1. cubic copper (Cu) [Fm-3m], vacancy-mediated jump of one Ge solute atom into an adjacent vacant Cu site, jump distance 2.53 Å, fractional displacement (0, 0.5, 0.5): r2SCAN (remark: not checked against measurements) energy barrier 0.57 eV
2. amorphous indium gallium zinc oxide with an atomic ratio of In:Ga:Zn = 4:2:3, O atom (bonded to 2 In, 1 Ga and 1 Zn; 3.95 Å from the defect) at interstitial H (charge -1; as a hydroxyl; nearest metals Zn at 2.3 Å, Zn at 2.3 Å, Zn at 2.5 Å, In at 2.7 Å and In at 3.1 Å): LAK on r2SCAN geometries (remark: such values missed their lab check; a learned potential made the glass; it may ionize in a larger cell; metals trap two of the electrons, and in HSE06 such forms are almost never as stable as charge +1) quadrupole coupling C_Q of ¹⁷O 2.69 MHz
3. neutral Zn atom interacting with a neutral Bi atom in vacuum, most stable electronic state found: scalar-relativistic r2SCAN energy of the next electron configuration found above the lowest (0.4 Å apart) 0.80 eV, energy of the next electron configuration found above the lowest (0.45 Å apart) 0.06 eV, energy of the next electron configuration found above the lowest (0.5 Å apart) 0.68 eV, energy of the next electron configuration found above the lowest (0.6 Å apart) 0.53 eV, energy of the next electron configuration found above the lowest (0.7 Å apart) 0.89 eV, energy of the next electron configuration found above the lowest (1.1 Å apart) 0.40 eV
4. adsorbed Cu monomer on two Cu monolayers grown pseudomorphically on Co(0001): transition-state theory on RPBE (remark: not checked against measurements; the added element's arrangement is assumed; only a scale, as the barrier is under 3 kT) rate per path of hopping in the easiest direction (25 °C) 5.5e+11 s⁻¹, rate per path of hopping in the easiest direction (100 °C) 6.9e+11 s⁻¹, rate per path of hopping in the easiest direction (250 °C) 9e+11 s⁻¹, rate per path of hopping in the easiest direction (400 °C) 1e+12 s⁻¹
5. transition state of the gas-phase reaction HF + Si(OH)3(Si(OH)3) → SiH(OH)3 + SiF(OH)3, singlet path; second reactant: a molecular model of an oxygen vacancy, which is an Si-Si bond; surface modeled: silica: ωB97X-D3(BJ) H-F distance (breaking bond) 1.22 Å, H-F Mayer bond order (breaking bond) 0.35, Si-Si distance (breaking bond) 2.53 Å, Si-Si Mayer bond order (breaking bond) 0.52, H-Si distance (forming bond) 1.81 Å, H-Si Mayer bond order (forming bond) 0.36
6. amorphous InZnO_x (In/Zn = 2/1), In atom (bonded to 5 O and 1 H; to 5 O without the defect; 1.92 Å from the defect) at interstitial H (charge -1; as H on metal; nearest metals In at 1.9 Å, In at 1.9 Å, In at 3.0 Å, In at 3.1 Å and In at 3.4 Å): r2SCAN (remark: not checked against measurements; a learned potential made the glass; the structure isn't a minimum in HSE06; usually not the lowest form at this charge; without the cell's charged background, about 0.2 eV higher per unit of positive charge; with the core hole its sign may differ) initial-state In 1s binding-energy shift (relative to its element's mean in the defect-free film) -0.52 eV, initial-state In 1s binding-energy shift (relative to the same atom without the defect) -0.25 eV
7. a-SiO₂ with a surface OH coverage of 4.1 per nm², reaction O-[C4H12NSi]* + Hf(NEtMe)4 → O-Hf(NEtMe)3* + [C4H12NSi]NEtMe (Hf(NEtMe)4 = tetrakis(ethylmethylamido)hafnium) at a full inhibitor layer of bis(dimethylamino)dimethylsilane (bound by SiMe2(NMe2)2 + H* → SiC4H12N* + C2H7N; 2.1 per nm²), 1.45 nm² periodic slab model: rev-vdW-DF2//r2SCAN+rVV10 (remark: not checked against measurements; one patch of a glass that a learned potential made; the slab has a lower form) reaction energy (from the separated reactants to the adsorbed products) 0.54 eV
8. gaseous MoO(NMe2)⁺, triplet, cation of: (dimethylamido)oxomolybdenum: PBE0-D3(BJ)//ωB97X-D3(BJ) (remark: the singlet is spin-contaminated, so the true gap may differ much) electronic energy of the singlet relative to the triplet 0.23 eV
9. gas-phase dissociative ionization e⁻ + Pd(PMe3) → Pd⁺ + PMe3 + 2 e⁻: CCSD(T)//ωB97X-D3(BJ) (remark: not checked against measurements) thermochemical threshold energy at 0 K 10.39 eV
10. the gas-phase reaction [MoOF4]2 → 2 MoOF4: r2SCAN-D4//PBE0-D3(BJ) (remark: not checked against measurements) dissociation enthalpy at 298 K 53.6 kJ/mol
11. Si₄₄N₆₂H₂₆ model of a-SiN:H with 20% hydrogen content, one Xe atom, passing through the bottleneck of one cell (ring of 7 Si and 7 N), centred 1.38 Å from the nearest atom of the undeformed glass, tightest contact Xe to H at 2.28 Å: r2SCAN+rVV10 (remark: the glass is a bond-switching model; bonds of the glass change) length of the hop over the barrier 3.8 Å, largest net move of an atom of the glass in the hop over the barrier 3.0 Å, barrier of that single hop from its shallower side (at coarser settings) 0.31 eV, barrier of that single hop from its deeper side (at coarser settings) 4.99 eV
12. rearranged form of fluorinated β-Ga2O3(010), with terminal F and bridging F, after replacing 0.7 O per nm² by 2 F each, reaction O(surface) + 2 HF(g) → 2 F(surface) + H2O(g), in-plane supercell area: 1.37 nm2: RPBE//r2SCAN+rVV10 (remark: not checked against measurements) mean reaction energy (from zero up to this coverage) -0.15 eV
13. an isolated pair of neutral Ne and La atoms, lowest electronic state found, classical scattering by the repulsive part of the potential, La striking Ne at rest, by laboratory energy: scalar-relativistic r2SCAN (remark: not checked against measurements) nuclear stopping cross section (at 788 eV) 609 eV Å², nuclear stopping cross section (at 2365 eV) 1090 eV Å², nuclear stopping cross section (at 7883 eV) 1850 eV Å², nuclear stopping cross section (at 23650 eV) 2600 eV Å²
14. As_2O≡Ga• centre near the interface of Al₂O₃ on Ga-terminated GaAs(001), GaAs side of interface 2 with Al₂O₃ (lower GaAs(001) face, cation-terminated), distance 0.5 Å: HISS (remark: one site in one model; the same calculation in HSE06 failed its lab check on Si and SiC) effective correlation energy U (charge 0) 0.30 eV
15. amorphous InZnO_x (In/Zn = 1/3), Zn atom (bonded to 5 O at 1.95 to 2.20 Å), sample 3, generated by quenching, no defect introduced: r2SCAN (remark: such values missed their lab check; a learned potential made the glass) quadrupole coupling C_Q of ⁶⁷Zn -17.8 MHz, field-gradient asymmetry η 0.36
16. amorphous indium gallium zinc oxide with an atomic ratio of In:Ga:Zn = 5:1:6, Zn atom (bonded to 4 O; 2.41 Å from the defect) at interstitial H (charge -1; as a hydroxyl; nearest metals Zn at 2.4 Å, Zn at 2.5 Å, In at 2.7 Å, Zn at 2.9 Å and Zn at 3.3 Å): LAK on r2SCAN geometries (remark: such values missed their lab check; a learned potential made the glass; it may ionize in a larger cell; metals trap two of the electrons, and in HSE06 such forms are almost never as stable as charge +1) quadrupole coupling C_Q of ⁶⁷Zn 18.3 MHz
17. CsCl-type IrAl(110)–Cl–CsCl-type IrAl(110) junction with 7.9 Cl atoms per nm², layers listed bottom to top, close-packed directions aligned: r2SCAN + Landauer transport (remark: this method missed its lab check on sharp joins of pure metals; an idealized interface) specific resistance 12.0 fΩ m², mean electron reflection probability 78.8 %, Landauer conductance per area 0.06541 ×10¹⁵ S/m²
18. transition state for the gas-phase ligand-exchange reaction MoCl₄ + SiH₂Cl₂ → MoHCl₃ + SiHCl₃, triplet PES: ωB97X-V Mo-Cl distance (breaking bond) 2.51 Å, Mo-Cl Mayer bond order (breaking bond) 0.56, Si-H distance (breaking bond) 1.59 Å, Si-H Mayer bond order (breaking bond) 0.57, Mo-H distance (forming bond) 1.87 Å, Mo-H Mayer bond order (forming bond) 0.35
19. gas-phase dissociative electron attachment e⁻ + Ti(OMe)3 → Ti(OMe)2⁻ + OCH3: r2SCAN-D4//ωB97X-D3(BJ) (remark: not checked against measurements) thermochemical threshold energy at 0 K 4.21 eV
20. reaction Mo((CH3)3CN)(N(CH3)2)* → Mo(N(CH3)2)* + (CH3)3CN* on Mo/N-terminated β-Mo2N(001): harmonic transition-state theory on r2SCAN+rVV10//rev-vdW-DF2 (remark: the same calculation in rev-vdW-DF2 missed its lab check on barriers; a much lower path may exist; an earlier saddle may be higher) log10 of the backward rate constant in s⁻¹ (300 °C, per site at unit coverages) 8.5
21. gas-phase dissociation W(CO)4(CNMe)⁺ → W(CO)3(CNMe) + CO⁺, CNMe: methyl isocyanide: ωB97M-V//ωB97X-D3(BJ) (remark: not checked against measurements; far from the other functionals) dissociation energy at 0 K 9.01 eV
22. amorphous InGaZnO4 of low density (4.75 g/cm³), Ga atom (bonded to 4 O at 1.81 to 1.91 Å), defect-free, quenched sample 5: r2SCAN with semicore states (remark: such values missed their lab check; a learned potential made the glass) quadrupole coupling C_Q of ⁷¹Ga 13.4 MHz
23. monoclinic ZrO2 [P21/c], Tc on Zr's site, in its lowest form at each charge: r2SCAN (remark: the supercell may bias an open shell's anisotropy; not checked against measurements) slope of the formation energy with tensile biaxial strain in the (001) plane (charge +1, Fermi level at the valence band top) 110 meV/%, slope of the formation energy with tensile strain under uniaxial stress along [100] (charge +1, Fermi level at the valence band top) 59 meV/%
24. amorphous indium gallium zinc oxide with an atomic ratio of In:Ga:Zn = 1:3:2, O atom (bonded to 1 In and 2 Ga; 1.63 Å from the defect) at an O vacancy holding two H (charge +2; as one H on metal and a hydroxyl; the missing O was bonded to 2 In and 1 Ga; nearest metals Ga at 1.9 Å, In at 2.1 Å, In at 2.2 Å, Ga at 3.2 Å and Ga at 3.2 Å): LAK on r2SCAN geometries (remark: such values missed their lab check; a learned potential made the glass) quadrupole coupling C_Q of ¹⁷O 3.71 MHz